formula & space group & system & theory & result \\
\hline
CuCo11O11F(001) surface & #12 & on: cation & r2SCAN+U & energy of adsorption of CO at a metal or metalloid ion site -1.15 eV; energy of adsorption of H2O at a metal or metalloid ion site -0.81 eV; cation-site adsorption energy of CO relative to that of H2O -0.33 eV \\
Ra2CeRuO6(111) surface & #225 & on: cation & r2SCAN & energy of adsorption of CO at a metal or metalloid ion site -2.27 eV \\
ilmenite-type ZnTiO3(0001) surface & - & on: cation & r2SCAN+U & energy of adsorption of CO at a metal or metalloid ion site -0.44 eV; energy of adsorption of H2O at a metal or metalloid ion site -0.82 eV; cation-site adsorption energy of CO relative to that of H2O 0.39 eV \\
VO & Pmmn & (010) surface, on: cation, u: V 3 & r2SCAN+U with 3 eV on V & energy of adsorption of CO at a metal or metalloid ion site -0.85 eV; energy of adsorption of H2O at a metal or metalloid ion site -0.66 eV; cation-site adsorption energy of CO relative to that of H2O -0.19 eV \\
CuVO2(001) surface & #12 & on: cation & r2SCAN+U & energy of adsorption of CO at a metal or metalloid ion site -1.70 eV \\
FeTiO3(001) surface & #2 & on: cation & r2SCAN+U & energy of adsorption of CO at a metal or metalloid ion site -0.57 eV; energy of adsorption of H2O at a metal or metalloid ion site -0.77 eV; cation-site adsorption energy of CO relative to that of H2O 0.20 eV \\
BaNiAs2O7(100) surface & #14 & on: cation & r2SCAN+U & energy of adsorption of CO at a metal or metalloid ion site -0.51 eV; energy of adsorption of H2O at a metal or metalloid ion site -0.97 eV; cation-site adsorption energy of CO relative to that of H2O 0.47 eV \\
Ba5Cu2Cr2O7Te2 & I4/mmm & (112) surface, on: cation & r2SCAN & energy of adsorption of CO at a metal or metalloid ion site -1.17 eV \\
ilmenite-type CuVO3(0001) surface & #148 & on: cation & r2SCAN+U & energy of adsorption of CO at a metal or metalloid ion site -1.31 eV; energy of adsorption of H2O at a metal or metalloid ion site -0.68 eV; cation-site adsorption energy of CO relative to that of H2O -0.63 eV \\
CuMnO2(010) surface & #63 & on: cation & r2SCAN+U & energy of adsorption of CO at a metal or metalloid ion site -0.30 eV; energy of adsorption of H2O at a metal or metalloid ion site -0.47 eV; cation-site adsorption energy of CO relative to that of H2O 0.18 eV \\
CuNbMoO6(001) surface & #4 & on: cation & r2SCAN & energy of adsorption of CO at a metal or metalloid ion site -0.92 eV; energy of adsorption of H2O at a metal or metalloid ion site -0.60 eV; cation-site adsorption energy of CO relative to that of H2O -0.32 eV \\
NiCoO2(10-14) surface & #166 & on: cation & r2SCAN+U & energy of adsorption of CO at a metal or metalloid ion site -0.50 eV; energy of adsorption of H2O at a metal or metalloid ion site -0.62 eV; cation-site adsorption energy of CO relative to that of H2O 0.12 eV \\
MgFeGe2O6(110) surface & #15 & - & r2SCAN+U & energy of adsorption of CO at a metal or metalloid ion site -0.62 eV \\
Na3CuNb2Sb2O12 & P-1 & (001) surface, on: cation & r2SCAN & energy of adsorption of CO at a metal or metalloid ion site -1.30 eV; energy of adsorption of H2O at a metal or metalloid ion site -0.53 eV; cation-site adsorption energy of CO relative to that of H2O -0.76 eV \\
GaNb7O12(100) surface & #2 & on: cation & r2SCAN & energy of adsorption of CO at a metal or metalloid ion site -0.66 eV; energy of adsorption of H2O at a metal or metalloid ion site -0.81 eV; cation-site adsorption energy of CO relative to that of H2O 0.15 eV \\
Cu2WO4 & C2 & (100) surface, on: cation & r2SCAN & energy of adsorption of CO at a metal or metalloid ion site -1.42 eV; energy of adsorption of H2O at a metal or metalloid ion site -0.59 eV; cation-site adsorption energy of CO relative to that of H2O -0.83 eV \\
PtWO4 & P-1 & (010) surface, on: cation & r2SCAN+U & energy of adsorption of CO at a metal or metalloid ion site -0.16 eV; energy of adsorption of H2O at a metal or metalloid ion site -0.87 eV; cation-site adsorption energy of CO relative to that of H2O 0.71 eV \\
CuMg12Ni4ScO18(001) surface & #129 & on: cation & r2SCAN+U & energy of adsorption of CO at a metal or metalloid ion site -1.28 eV; energy of adsorption of H2O at a metal or metalloid ion site -0.74 eV; cation-site adsorption energy of CO relative to that of H2O -0.54 eV \\
Ba2Ru7O18(010) surface & #2 & - & r2SCAN & energy of adsorption of CO at a metal or metalloid ion site -1.20 eV \\
Cr2W3O12 & Pbcn & (100) surface, on: cation & r2SCAN & energy of adsorption of CO at a metal or metalloid ion site -0.83 eV; energy of adsorption of H2O at a metal or metalloid ion site -1.22 eV; cation-site adsorption energy of CO relative to that of H2O 0.39 eV \\
cubic NiO(100) surface & - & on: cation & r2SCAN+U & energy of adsorption of CO at a metal or metalloid ion site -0.50 eV; energy of adsorption of H2O at a metal or metalloid ion site -0.61 eV; cation-site adsorption energy of CO relative to that of H2O 0.11 eV \\
TiV19O20(132) surface & #2 & on: cation & r2SCAN+U & energy of adsorption of CO at a metal or metalloid ion site -1.58 eV; energy of adsorption of H2O at a metal or metalloid ion site -0.96 eV; cation-site adsorption energy of CO relative to that of H2O -0.62 eV \\
Co2Cr3O12 & Pbcn & (100) surface, on: cation & r2SCAN & energy of adsorption of CO at a metal or metalloid ion site -1.28 eV; energy of adsorption of H2O at a metal or metalloid ion site -1.34 eV; cation-site adsorption energy of CO relative to that of H2O 0.06 eV \\
Cu2W4O13 & P-1 & (001) surface, on: cation & r2SCAN & energy of adsorption of CO at a metal or metalloid ion site -1.00 eV; energy of adsorption of H2O at a metal or metalloid ion site -1.05 eV; cation-site adsorption energy of CO relative to that of H2O 0.05 eV \\